First-principles data

At the HSE06 level, the (010) surface of YSc2InAlN5 [Imm2] (9.2 Å film) shows an ionization potential (IP) of 4.40 eV.